{"formula": "GaIn2Mg9", "sg": "P4/mmm", "xc": "r2SCAN meta-GGA", "states at the Fermi level per eV per atom of its element (In 5s)": 0.066, "states at the Fermi level per eV per atom of its element (In 5p)": 0.70, "states at the Fermi level per eV per atom of its element (Ga 4s)": 0.055, "states at the Fermi level per eV per atom of its element (Ga 4p)": 0.72}
{"formula": "SnPdNd", "sg": "Pnma", "xc": "r2SCAN meta-GGA", "states at the Fermi level per eV per atom of its element (Nd 5d)": 0.75, "states at the Fermi level per eV per atom of its element (Pd 4d)": 0.30, "states at the Fermi level per eV per atom of its element (Sn 5s)": 0.032, "states at the Fermi level per eV per atom of its element (Sn 5p)": 0.65}
{"formula": "V2RhGe", "sg": "P21/m", "xc": "r2SCAN meta-GGA", "states at the Fermi level per eV per atom of its element (V 3d)": 0.95, "states at the Fermi level per eV per atom of its element (Rh 4d)": 0.63, "states at the Fermi level per eV per atom of its element (Ge 4s)": 0.033, "states at the Fermi level per eV per atom of its element (Ge 4p)": 0.13}
{"formula": "In4La5Sr", "sg": "P4/mmm", "xc": "r2SCAN meta-GGA", "states at the Fermi level per eV per atom of its element (Sr 4d)": 0.38, "states at the Fermi level per eV per atom of its element (La 5d)": 0.55, "states at the Fermi level per eV per atom of its element (La 4f)": 0.061, "states at the Fermi level per eV per atom of its element (In 5s)": 0.041, "states at the Fermi level per eV per atom of its element (In 5p)": 0.20}
{"formula": "Sn2InY", "sg": "I4/mmm", "xc": "r2SCAN meta-GGA", "states at the Fermi level per eV per atom of its element (Y 4d)": 0.47, "states at the Fermi level per eV per atom of its element (In 5s)": 0.054, "states at the Fermi level per eV per atom of its element (In 5p)": 0.21, "states at the Fermi level per eV per atom of its element (Sn 5s)": 0.076, "states at the Fermi level per eV per atom of its element (Sn 5p)": 0.25}
{"formula": "Ga2Mg3La", "sg": "C2/m", "xc": "r2SCAN meta-GGA", "states at the Fermi level per eV per atom of its element (La 5d)": 0.73, "states at the Fermi level per eV per atom of its element (La 4f)": 0.077, "states at the Fermi level per eV per atom of its element (Ga 4s)": 0.017, "states at the Fermi level per eV per atom of its element (Ga 4p)": 0.38}
{"formula": "AlZn2Ti2", "sg": "Cmmm", "xc": "r2SCAN meta-GGA", "states at the Fermi level per eV per atom of its element (Ti 3d)": 0.86, "states at the Fermi level per eV per atom of its element (Zn 3d)": 0.013, "states at the Fermi level per eV per atom of its element (Al 3p)": 0.14}
{"formula": "CoLa2", "sg": "P-1", "xc": "r2SCAN meta-GGA", "states at the Fermi level per eV per atom of its element (La 5d)": 0.59, "states at the Fermi level per eV per atom of its element (La 4f)": 0.053, "states at the Fermi level per eV per atom of its element (Co 3d)": 0.31}
{"formula": "SnAgAu2", "sg": "Fm-3m", "xc": "r2SCAN meta-GGA", "states at the Fermi level per eV per atom of its element (Au 5d)": 0.050, "states at the Fermi level per eV per atom of its element (Ag 4d)": 0.033, "states at the Fermi level per eV per atom of its element (Sn 5s)": 0.090, "states at the Fermi level per eV per atom of its element (Sn 5p)": 0.30}
{"formula": "Mn2ZrGeC", "sg": "Cmcm", "xc": "r2SCAN meta-GGA", "states at the Fermi level per eV per atom of its element (Zr 4d)": 0.47, "states at the Fermi level per eV per atom of its element (Mn 3d)": 0.59, "states at the Fermi level per eV per atom of its element (Ge 4s)": 0.012, "states at the Fermi level per eV per atom of its element (Ge 4p)": 0.15, "states at the Fermi level per eV per atom of its element (C 2p)": 0.14}
{"formula": "NbTiNaSe4", "sg": "Cm", "xc": "r2SCAN meta-GGA", "states at the Fermi level per eV per atom of its element (Ti 3d)": 0.49, "states at the Fermi level per eV per atom of its element (Nb 4d)": 0.71, "states at the Fermi level per eV per atom of its element (Se 4p)": 0.099}
{"formula": "Ni9AlGe2", "sg": "P4/mmm", "xc": "r2SCAN meta-GGA", "states at the Fermi level per eV per atom of its element (Ni 3d)": 0.73, "states at the Fermi level per eV per atom of its element (Al 3p)": 0.050, "states at the Fermi level per eV per atom of its element (Ge 4s)": 0.016, "states at the Fermi level per eV per atom of its element (Ge 4p)": 0.073}